Crystal & Case & Functional & Remark & Result \\
\hline
Mo-doped In₂O₃ (Ia-3, 9.5×10²⁰ cm⁻³, 3.12% of In sites substituted) & dopants: neutral and periodic, site neighbors: 6 O, lattice: undoped r2SCAN, site symmetry: -3, SOC: off & LAK on r2SCAN geometries & not checked against measurements; another form is close in energy, and other methods may prefer it; dopant states pin the Fermi level, so the carrier count is an estimate & majority-spin energy shift due to doping of the lowest-lying state of the split conduction band bottom 0.023 eV; share of spectral weight held by the lowest level resulting from the splitting of the majority-spin CBM 81 %; doping-induced conduction band edge shift ΔE_c for the second split level from the bottom (majority spin) 0.299 eV; majority-spin weight of the second-lowest level split from the CBM 17 % \\
I-substituted 2H-MoSe₂ (P63/mmc, 2.08% of Se replaced, N_I = 6.7×10²⁰ cm⁻³) & bulk layered structure, periodically repeated neutral impurities, r2SCAN+rVV10 lattice of the pure host, spin-orbit coupling not included & LAK on r2SCAN+rVV10 geometries & not checked against measurements; its carriers are neither clearly free nor bound; the conduction band edge is ill-defined & majority-spin energy shift due to doping of the lowest-lying state of the split conduction band bottom -0.230 eV; share of spectral weight held by the lowest level resulting from the splitting of the majority-spin CBM 31 %; doping-induced conduction band edge shift ΔE_c for the second split level from the bottom (majority spin) -0.012 eV; majority-spin weight of the second-lowest level split from the CBM 61 % \\
cubic SiC (3C, F-43m) with 3.12% of the carbon atoms replaced by manganese (1.5×10²¹ cm⁻³) & q = 0 dopants in a periodic supercell, undoped-host r2SCAN lattice parameters, site symmetry C_s, scalar-relativistic & TASK on r2SCAN geometries & not checked against measurements; another form is close in energy, and other methods may prefer it & doping-induced shift ΔE of the lowest sublevel of the split CB edge for minority-spin electrons -0.788 eV; minority-spin spectral weight of the lowest CBM sublevel 10 %; energy shift on doping of the second-lowest component of the split conduction band minimum in the minority-spin channel -0.503 eV; minority-spin spectral weight of the second-lowest level of the split conduction band edge 15 %; doping-induced energy shift of the 3rd-lowest sublevel of the split conduction band edge, minority spin -0.006 eV; minority-spin spectral weight of the third-lowest split conduction-band-edge level 30 % \\
P-3m1 HfS₂ doped with 6.2×10^20 cm^-3 As on S sites (2.08% substitution) & bulk layered structure, periodically repeated neutral impurities, r2SCAN+rVV10 lattice of the pure host, spin-orbit coupling not included & HSE06 on r2SCAN+rVV10 geometries & not checked against measurements & doping-induced shift ΔE of the lowest sublevel of the split CB edge for minority-spin electrons -0.005 eV; minority-spin spectral weight of the lowest CBM sublevel 86 %; energy shift on doping of the second-lowest component of the split conduction band minimum in the minority-spin channel 0.177 eV; minority-spin spectral weight of the second-lowest level of the split conduction band edge 9 % \\
Mn-substituted 2H-WSe₂ (P63/mmc, 4.17% of W replaced, N_Mn = 6.7×10²⁰ cm⁻³) & bulk layered host, neutral dopants in periodic supercell geometry, lattice held at undoped r2SCAN+rVV10 values, site sym. mm2, w/o SOC & LAK on r2SCAN+rVV10 geometries & not checked against measurements; another form is close in energy, and other methods may prefer it & majority-spin energy shift due to doping of the lowest-lying state of the split conduction band bottom 0.014 eV; share of spectral weight held by the lowest level resulting from the splitting of the majority-spin CBM 44 %; doping-induced conduction band edge shift ΔE_c for the second split level from the bottom (majority spin) 0.079 eV; majority-spin weight of the second-lowest level split from the CBM 13 %; third-lowest conduction band edge sublevel shift on doping (majority spin) 0.139 eV; spectral weight of the third-lowest level into which the conduction band edge splits, majority spin 11 % \\
InSb (space group F-43m) doped with 4.5×10²⁰ cm⁻³ C occupying 3.12% of the Sb sublattice & ordered neutral dopants, r2SCAN+rVV10 lattice parameters of the pristine host, spin-orbit coupling neglected & r2SCAN & not checked against measurements; the doped cell's gap is inverted & shift with doping of the lowest-lying state of the split conduction band minimum (CBM) -0.218 eV; fraction of conduction-band-edge spectral weight in the lowest of the split levels 84 %; ΔE_C on doping, 2nd-lowest sublevel of the split edge 0.576 eV; unfolded spectral weight of the second-lowest component of the split conduction band minimum 11 % \\
Sn-doped BP (F-43m, 6.25% of B sites substituted, 2.7×10²¹ cm⁻³) & neutral dopants arranged periodically, fixed undoped r2SCAN cell, without spin-orbit interaction & LAK on r2SCAN geometries & not checked against measurements & shift with doping of the lowest-lying state of the split conduction band minimum (CBM) -0.235 eV; fraction of conduction-band-edge spectral weight in the lowest of the split levels 86 %; ΔE_C on doping, 2nd-lowest sublevel of the split edge 0.409 eV; unfolded spectral weight of the second-lowest component of the split conduction band minimum 8 % \\
2H-WS2 (P63/mmc) with I on 6.25% of the S sites (2.3×10²¹ cm⁻³) & bulk layered crystal, periodic array of neutral dopants, at the undoped r2SCAN+rVV10 lattice, no spin-orbit coupling & TASK on r2SCAN+rVV10 geometries & not checked against measurements & shift with doping of the lowest-lying state of the split conduction band minimum (CBM) -0.545 eV; fraction of conduction-band-edge spectral weight in the lowest of the split levels 26 %; ΔE_C on doping, 2nd-lowest sublevel of the split edge -0.153 eV; unfolded spectral weight of the second-lowest component of the split conduction band minimum 55 % \\
cubic SiC (3C, F-43m) with 3.12% of the carbon atoms replaced by sulfur (1.5×10²¹ cm⁻³) & neutral dopants arranged periodically, fixed undoped r2SCAN cell, without spin-orbit interaction & TASK on r2SCAN geometries & not checked against measurements & shift with doping of the lowest-lying state of the split conduction band minimum (CBM) -0.635 eV; fraction of conduction-band-edge spectral weight in the lowest of the split levels 33 %; ΔE_C on doping, 2nd-lowest sublevel of the split edge -0.049 eV; unfolded spectral weight of the second-lowest component of the split conduction band minimum 66 % \\
monoclinic Ga₂O₃ (β phase, C2/m) with a substitutional Ta density of 9.5×10²⁰/cm³ (2.5% of the Ga lattice sites) & neutral dopant in a periodic supercell, site coordinated by 6 O, undoped r2SCAN lattice parameters, C_s site symmetry, without SOC & TASK on r2SCAN geometries & not checked against measurements & majority-spin energy shift due to doping of the lowest-lying state of the split conduction band bottom -0.468 eV; share of spectral weight held by the lowest level resulting from the splitting of the majority-spin CBM 7 %; doping-induced conduction band edge shift ΔE_c for the second split level from the bottom (majority spin) 0.013 eV; majority-spin weight of the second-lowest level split from the CBM 92 % \\
Ru-substituted 2H-WSe₂ (P63/mmc, 4.17% of W replaced, N_Ru = 6.7×10²⁰ cm⁻³) & bulk layered host, neutral dopants in periodic supercell geometry, lattice held at undoped r2SCAN+rVV10 values, site sym. mm2, w/o SOC & LAK on r2SCAN+rVV10 geometries & not checked against measurements; another form is close in energy, and other methods may prefer it & shift with doping of the lowest-lying state of the split conduction band minimum (CBM) -0.276 eV; fraction of conduction-band-edge spectral weight in the lowest of the split levels 14 %; ΔE_C on doping, 2nd-lowest sublevel of the split edge -0.120 eV; unfolded spectral weight of the second-lowest component of the split conduction band minimum 18 %; shift of the third-lowest component of the split CBM relative to the undoped CBM -0.007 eV; share of spectral weight in the third-lowest sublevel of the split CBM 36 % \\
MgZnO₂(Pmc21):Sn_Zn 6.25%, 1.3×10²¹ cm⁻³ & periodically doped ordered alloy, neutral impurities, r2SCAN cell parameters from before doping, excluding SOC & r2SCAN & not checked against measurements; the conduction band edge is ill-defined & shift with doping of the lowest-lying state of the split conduction band minimum (CBM) -1.278 eV; fraction of conduction-band-edge spectral weight in the lowest of the split levels 38 %; ΔE_C on doping, 2nd-lowest sublevel of the split edge 0.595 eV; unfolded spectral weight of the second-lowest component of the split conduction band minimum 59 % \\
C-doped AlAs (F-43m, 6.25% of As sites substituted, 1.4×10²¹ cm⁻³) & neutral dopants arranged periodically, fixed undoped r2SCAN cell, without spin-orbit interaction & TASK on r2SCAN geometries & not checked against measurements & shift with doping of the lowest-lying state of the split conduction band minimum (CBM) -0.028 eV; fraction of conduction-band-edge spectral weight in the lowest of the split levels 66 %; ΔE_C on doping, 2nd-lowest sublevel of the split edge 0.194 eV; unfolded spectral weight of the second-lowest component of the split conduction band minimum 29 % \\
cubic SrTiO₃ (Pm-3m) doped with W on 3.7% of the Ti sites (6.2×10²⁰ cm⁻³) & neutral dopants arranged periodically, fixed undoped r2SCAN cell, without spin-orbit interaction & LAK on r2SCAN geometries & not checked against measurements & shift with doping of the lowest-lying state of the split conduction band minimum (CBM) -0.047 eV; fraction of conduction-band-edge spectral weight in the lowest of the split levels 70 %; ΔE_C on doping, 2nd-lowest sublevel of the split edge 0.114 eV; unfolded spectral weight of the second-lowest component of the split conduction band minimum 29 % \\
Se-substituted 2H-MoTe₂ (P63/mmc, 6.25% of the Te sublattice, 1.6×10²¹ dopants/cm³) & bulk layered structure, periodically repeated neutral impurities, r2SCAN+rVV10 lattice of the pure host, spin-orbit coupling not included & r2SCAN on r2SCAN+rVV10 geometries & not checked against measurements & shift with doping of the lowest-lying state of the split conduction band minimum (CBM) 0.007 eV; fraction of conduction-band-edge spectral weight in the lowest of the split levels 84 %; ΔE_C on doping, 2nd-lowest sublevel of the split edge 0.114 eV; unfolded spectral weight of the second-lowest component of the split conduction band minimum 14 % \\
cubic BN (F-43m) with a 6.25% S fraction on the N sublattice (5.3×10²¹ cm⁻³) & neutral dopants arranged periodically, fixed undoped r2SCAN cell, without spin-orbit interaction & TASK on r2SCAN geometries & not checked against measurements & shift with doping of the lowest-lying state of the split conduction band minimum (CBM) -0.640 eV; fraction of conduction-band-edge spectral weight in the lowest of the split levels 32 %; ΔE_C on doping, 2nd-lowest sublevel of the split edge -0.436 eV; unfolded spectral weight of the second-lowest component of the split conduction band minimum 66 % \\
cubic SrTiO₃ (Pm-3m) with a 6.25% Hf fraction on the Ti sublattice (1.0×10²¹ cm⁻³) & neutral dopants arranged periodically, fixed undoped r2SCAN cell, without spin-orbit interaction & r2SCAN & not checked against measurements; forms that distort the whole host were lower & shift with doping of the lowest-lying state of the split conduction band minimum (CBM) 0.040 eV; fraction of conduction-band-edge spectral weight in the lowest of the split levels 86 %; ΔE_C on doping, 2nd-lowest sublevel of the split edge 0.268 eV; unfolded spectral weight of the second-lowest component of the split conduction band minimum 12 % \\
O-substituted 2H-MoTe₂ (P63/mmc, 2.08% of Te replaced, N_O = 5.4×10²⁰ cm⁻³) & bulk layered structure, periodically repeated neutral impurities, r2SCAN+rVV10 lattice of the pure host, spin-orbit coupling not included & TASK on r2SCAN+rVV10 geometries & not checked against measurements & shift with doping of the lowest-lying state of the split conduction band minimum (CBM) -0.048 eV; fraction of conduction-band-edge spectral weight in the lowest of the split levels 13 %; ΔE_C on doping, 2nd-lowest sublevel of the split edge 0.052 eV; unfolded spectral weight of the second-lowest component of the split conduction band minimum 79 % \\
Pb-doped In₂O₃ (Ia-3, 9.5×10²⁰ cm⁻³, 3.12% of In sites substituted) & dopants: neutral and periodic, site neighbors: 6 O, lattice: undoped r2SCAN, site symmetry: 2, SOC: off & LAK on r2SCAN geometries & not checked against measurements; another form is close in energy, and other methods may prefer it; its carriers are neither clearly free nor bound; the conduction band edge is ill-defined & majority-spin energy shift due to doping of the lowest-lying state of the split conduction band bottom -0.345 eV; share of spectral weight held by the lowest level resulting from the splitting of the majority-spin CBM 82 %; doping-induced conduction band edge shift ΔE_c for the second split level from the bottom (majority spin) 1.115 eV; majority-spin weight of the second-lowest level split from the CBM 17 % \\
GaSb (space group F-43m) doped with 5.5×10²⁰ cm⁻³ Pb occupying 3.12% of the Ga sublattice & ordered neutral dopants, r2SCAN+rVV10 lattice parameters of the pristine host, spin-orbit coupling neglected & r2SCAN & not checked against measurements; its carriers are neither clearly free nor bound & shift with doping of the lowest-lying state of the split conduction band minimum (CBM) -0.283 eV; fraction of conduction-band-edge spectral weight in the lowest of the split levels 19 %; ΔE_C on doping, 2nd-lowest sublevel of the split edge -0.008 eV; unfolded spectral weight of the second-lowest component of the split conduction band minimum 79 % \\
Fd-3m Ge with [Zn_Ge] = 1.4×10²¹ cm⁻³ (3.12% of lattice sites) & periodic neutral impurities, r2SCAN lattice of the undoped host, spin-orbit coupling neglected, conduction band minimum taken at the L point & LAK on r2SCAN geometries & not checked against measurements & shift with doping of the lowest-lying state of the split conduction band minimum (CBM) 0.107 eV; fraction of conduction-band-edge spectral weight in the lowest of the split levels 73 %; ΔE_C on doping, 2nd-lowest sublevel of the split edge 0.420 eV; unfolded spectral weight of the second-lowest component of the split conduction band minimum 18 % \\
cubic BN (F-43m) with O on 6.25% of the N sites (5.3×10²¹ cm⁻³) & periodic array of neutral dopants, at the undoped r2SCAN lattice, no spin-orbit coupling & HSE06 on r2SCAN geometries & not checked against measurements & shift with doping of the lowest-lying state of the split conduction band minimum (CBM) -1.376 eV; fraction of conduction-band-edge spectral weight in the lowest of the split levels 31 %; ΔE_C on doping, 2nd-lowest sublevel of the split edge 0.181 eV; unfolded spectral weight of the second-lowest component of the split conduction band minimum 66 % \\
BAs (space group F-43m) doped with 5.7×10²⁰ cm⁻³ C occupying 1.56% of the B sublattice & neutral dopants arranged periodically, fixed undoped r2SCAN cell, without spin-orbit interaction & HSE06 on r2SCAN geometries & not checked against measurements & shift with doping of the lowest-lying state of the split conduction band minimum (CBM) -0.129 eV; fraction of conduction-band-edge spectral weight in the lowest of the split levels 67 %; ΔE_C on doping, 2nd-lowest sublevel of the split edge 0.003 eV; unfolded spectral weight of the second-lowest component of the split conduction band minimum 24 %; shift of the third-lowest component of the split CBM relative to the undoped CBM 0.521 eV; share of spectral weight in the third-lowest sublevel of the split CBM 8 % \\
SiGe (F-43m) with Mn on 1.56% of the Ge sites (3.7×10²⁰ cm⁻³) & ordered alloy, periodic array of neutral dopants, at the undoped r2SCAN lattice, no spin-orbit coupling & r2SCAN & not checked against measurements; its carriers are neither clearly free nor bound & doping-induced shift ΔE of the lowest sublevel of the split CB edge for minority-spin electrons -0.035 eV; minority-spin spectral weight of the lowest CBM sublevel 86 %; energy shift on doping of the second-lowest component of the split conduction band minimum in the minority-spin channel 0.392 eV; minority-spin spectral weight of the second-lowest level of the split conduction band edge 8 % \\
N-substituted 2H-MoTe₂ (P63/mmc, 1% of Te replaced, N_N = 2.6×10²⁰ cm⁻³) & bulk layered structure, periodically repeated neutral impurities, r2SCAN+rVV10 lattice of the pure host, spin-orbit coupling not included & TASK on r2SCAN+rVV10 geometries & not checked against measurements; its carriers are neither clearly free nor bound & majority-spin energy shift due to doping of the lowest-lying state of the split conduction band bottom -0.029 eV; share of spectral weight held by the lowest level resulting from the splitting of the majority-spin CBM 32 %; doping-induced conduction band edge shift ΔE_c for the second split level from the bottom (majority spin) 0.027 eV; majority-spin weight of the second-lowest level split from the CBM 46 %; third-lowest conduction band edge sublevel shift on doping (majority spin) 0.121 eV; spectral weight of the third-lowest level into which the conduction band edge splits, majority spin 14 % \\
MgZnO₂(Pmc21):Hf_Zn 6.25%, 1.3×10²¹ cm⁻³ & periodically doped ordered alloy, neutral impurities, r2SCAN cell parameters from before doping, excluding SOC & r2SCAN & not checked against measurements; the conduction band edge is ill-defined & shift with doping of the lowest-lying state of the split conduction band minimum (CBM) -0.414 eV; fraction of conduction-band-edge spectral weight in the lowest of the split levels 69 %; ΔE_C on doping, 2nd-lowest sublevel of the split edge 1.008 eV; unfolded spectral weight of the second-lowest component of the split conduction band minimum 26 % \\
GaSb (space group F-43m) doped with 5.5×10²⁰ cm⁻³ In occupying 3.12% of the Ga sublattice & ordered neutral dopants, r2SCAN+rVV10 lattice parameters of the pristine host, spin-orbit coupling neglected & LAK on r2SCAN geometries & not checked against measurements & shift with doping of the lowest-lying state of the split conduction band minimum (CBM) 0.007 eV; fraction of conduction-band-edge spectral weight in the lowest of the split levels 88 %; ΔE_C on doping, 2nd-lowest sublevel of the split edge 0.212 eV; unfolded spectral weight of the second-lowest component of the split conduction band minimum 9 % \\
4H-SiC (P63mc) doped with magnesium to 3.0×10²¹ cm⁻³ (6.25% of the silicon sites) & neutral dopant in a periodic supercell, quasi-cubic site with 4 C neighbors, undoped r2SCAN lattice parameters, 3m site symmetry, without SOC & r2SCAN & not checked against measurements; another form is close in energy, and other methods may prefer it & doping-induced shift ΔE of the lowest sublevel of the split CB edge for minority-spin electrons -0.006 eV; minority-spin spectral weight of the lowest CBM sublevel 60 %; energy shift on doping of the second-lowest component of the split conduction band minimum in the minority-spin channel 0.349 eV; minority-spin spectral weight of the second-lowest level of the split conduction band edge 30 % \\
germanium (space group Fd-3m) substitutionally doped with oxygen to 3.4×10²⁰ atoms/cm³ (0.781 atomic percent) & periodic array of neutral dopants, at the undoped r2SCAN lattice, site symmetry mm2, no spin-orbit coupling, conduction band edge taken at L & LAK on r2SCAN geometries & not checked against measurements; another form is close in energy, and other methods may prefer it; its carriers are neither clearly free nor bound & shift with doping of the lowest-lying state of the split conduction band minimum (CBM) -0.108 eV; fraction of conduction-band-edge spectral weight in the lowest of the split levels 18 %; ΔE_C on doping, 2nd-lowest sublevel of the split edge 0.033 eV; unfolded spectral weight of the second-lowest component of the split conduction band minimum 36 %; shift of the third-lowest component of the split CBM relative to the undoped CBM 0.076 eV; share of spectral weight in the third-lowest sublevel of the split CBM 36 % \\
Ru-substituted 2H-MoTe₂ (P63/mmc, 4.17% of Mo replaced, N_Ru = 5.4×10²⁰ cm⁻³) & bulk layered host, neutral dopants in periodic supercell geometry, lattice held at undoped r2SCAN+rVV10 values, site sym. mm2, w/o SOC & LAK on r2SCAN+rVV10 geometries & not checked against measurements; another form is close in energy, and other methods may prefer it & shift with doping of the lowest-lying state of the split conduction band minimum (CBM) 0.004 eV; fraction of conduction-band-edge spectral weight in the lowest of the split levels 72 %; ΔE_C on doping, 2nd-lowest sublevel of the split edge 0.198 eV; unfolded spectral weight of the second-lowest component of the split conduction band minimum 12 % \\
4H-SiC (P63mc) doped with selenium to 3.0×10²¹ cm⁻³ (6.25% of the carbon sites) & neutral impurity under periodic boundary conditions, hexagonal-layer site surrounded by 4 Si, site-symmetry group 3m, cell held at the undoped r2SCAN lattice, without spin-orbit coupling & r2SCAN & not checked against measurements; the structure may be peculiar to so small a cell; another form is close in energy, and other methods may prefer it; the conduction band edge is ill-defined & shift with doping of the lowest-lying state of the split conduction band minimum (CBM) -2.563 eV; fraction of conduction-band-edge spectral weight in the lowest of the split levels 11 %; ΔE_C on doping, 2nd-lowest sublevel of the split edge -0.357 eV; unfolded spectral weight of the second-lowest component of the split conduction band minimum 16 %; shift of the third-lowest component of the split CBM relative to the undoped CBM -0.084 eV; share of spectral weight in the third-lowest sublevel of the split CBM 40 % \\
S-doped SiGe (F-43m, 6.25% of Ge sites substituted, 1.5×10²¹ cm⁻³) & periodically doped ordered alloy, neutral impurities, r2SCAN cell parameters from before doping, excluding SOC & TASK on r2SCAN geometries & not checked against measurements; its carriers are neither clearly free nor bound; the conduction band edge is ill-defined & shift with doping of the lowest-lying state of the split conduction band minimum (CBM) -0.415 eV; fraction of conduction-band-edge spectral weight in the lowest of the split levels 58 %; ΔE_C on doping, 2nd-lowest sublevel of the split edge 0.240 eV; unfolded spectral weight of the second-lowest component of the split conduction band minimum 36 % \\